Calculated properties

Ta3NbB in Cmcm, spin-orbit: if heavy / Eliashberg theory (on r2SCAN's linear response, with PBEsol's spin-orbit correction) / superconducting temperature by isotropic Eliashberg theory in r2SCAN, with any correction for spin-orbit coupling 4.2 K / superconducting temperature by anisotropic Eliashberg theory in r2SCAN, with any correction for spin-orbit coupling 4.5 K / electron-phonon coupling λ 0.70 / logarithmic mean energy of the phonons that couple in r2SCAN, with any correction for spin-orbit coupling 14.4 meV / Sommerfeld coefficient γ in r2SCAN, with any correction for spin-orbit coupling 16.16 mJ/(mol K²) / London penetration depth without defects in r2SCAN, with any correction for spin-orbit coupling 43 nm
SrNiIn4 in Cmcm / isotropic Eliashberg theory in r2SCAN / superconducting temperature by isotropic Eliashberg theory in r2SCAN, with any correction for spin-orbit coupling 0.0 K
Zr3Ru in I-42m, spin-orbit: if heavy / isotropic Eliashberg theory in r2SCAN / superconducting temperature by isotropic Eliashberg theory in r2SCAN, with any correction for spin-orbit coupling 9.8 K
Sc2BeSi3 in P6/mmm, spin-orbit: if heavy / isotropic Eliashberg theory in r2SCAN / superconducting temperature by isotropic Eliashberg theory in r2SCAN, with any correction for spin-orbit coupling 0.0 K
La7Pd3 in P6_3mc / isotropic Eliashberg theory in r2SCAN / superconducting temperature by isotropic Eliashberg theory in r2SCAN, with any correction for spin-orbit coupling 3.0 K
SrCu5P2 in Immm / isotropic Eliashberg theory in r2SCAN / superconducting temperature by isotropic Eliashberg theory in r2SCAN, with any correction for spin-orbit coupling 0.0 K
Zr2TiN in Immm / isotropic Eliashberg theory in r2SCAN / superconducting temperature by isotropic Eliashberg theory in r2SCAN, with any correction for spin-orbit coupling 0.2 K
BaNb7O9 in P4/mmm / isotropic Eliashberg theory in r2SCAN / superconducting temperature by isotropic Eliashberg theory in r2SCAN, with any correction for spin-orbit coupling 0.0 K
MgRh3H in Pm-3m / isotropic Eliashberg theory in r2SCAN / superconducting temperature by isotropic Eliashberg theory in r2SCAN, with any correction for spin-orbit coupling 0.0 K
ScGeSi in Cmcm / isotropic Eliashberg theory in r2SCAN / superconducting temperature by isotropic Eliashberg theory in r2SCAN, with any correction for spin-orbit coupling 0.6 K
TaVW in P4/nmm, spin-orbit: if heavy / Eliashberg theory (on r2SCAN's linear response, with PBEsol's spin-orbit correction) / superconducting temperature by isotropic Eliashberg theory in r2SCAN, with any correction for spin-orbit coupling 4.1 K / superconducting temperature by anisotropic Eliashberg theory in r2SCAN, with any correction for spin-orbit coupling 4.5 K / electron-phonon coupling λ in r2SCAN, with any correction for spin-orbit coupling 0.68 / logarithmic mean energy of the phonons that couple in r2SCAN, with any correction for spin-orbit coupling 15.8 meV / Sommerfeld coefficient γ in r2SCAN, with any correction for spin-orbit coupling 12.35 mJ/(mol K²) / London penetration depth without defects in r2SCAN, with any correction for spin-orbit coupling 42 nm
SrMg2Zn3 in Cmmm, spin-orbit: if heavy / isotropic Eliashberg theory in r2SCAN / superconducting temperature by isotropic Eliashberg theory in r2SCAN, with any correction for spin-orbit coupling 0.0 K